SeSnTaTe3 (P3m1) by vdW-DF2 → near-Fermi-level density of states (DOS, window half-width ≈ 0.2 eV) 1.016 states/eV per atom
ordered Cs0.5Li1.5S (P-3m1) by DFT (LDA) → computed bandgap energy 2.46 eV